First-principles data

According to AK13, rhombohedral ZnInAsSe (R3m, rhombohedral) has an electron effective mass of 0.12 m_e.
According to GGA-PBEsol, tetragonal K₂MgCl₂I₂ (I4/mmm, tetragonal) has an electron effective mass of 0.39 m_e.
According to r²SCAN, SrCaMgH6 (P3m1) has an electron effective mass of 0.47 m_e.
At the vdW-DF-cx level, monoclinic SrO₂ (C2/c, monoclinic) (under +1.5% shear between [010] and [001]) (remark: doubtful: the differences between the cells may be largely numerical noise or rounding) shows an electron effective mass of 1.18 m_e.
At the GGA-PBEsol level, FrRbNaSb (P-3m1) (remark: doubtful: the gap is so narrow that the bands may be inverted) shows an electron effective mass of 0.10 m_e.
At the vdW-DF3-opt1 level, trigonal PbCdSe₂ (P3m1, trigonal) shows an electron effective mass of 0.20 m_e.
According to r2SCAN-L, tetragonal CaLiSeF (P4/nmm, tetragonal) has an electron effective mass of 0.47 m_e.
At the BLYP level, cubic AgTaO₃ shows an electron effective mass of 0.35 m_e.
At the TASK level, delafossite ScCuO2 (R-3m) shows an electron effective mass of 0.73 m_e.
According to rev-vdW-DF2, orthorhombic SnSe (Pnma, orthorhombic) (under +6.75% shear between [100] and [001]) has an electron effective mass of 0.16 m_e.
According to TASK, cubic BeHg₃S₄ (P-43m, cubic) has an electron effective mass of 0.17 m_e.
At the GGA-PBEsol level, rhombohedral H₄MnAs₃NS₆ (R3, rhombohedral) (+2.25% biaxial strain in (0001), no Poisson relaxation) (remark: doubtful) shows an electron effective mass of 1.01 m_e.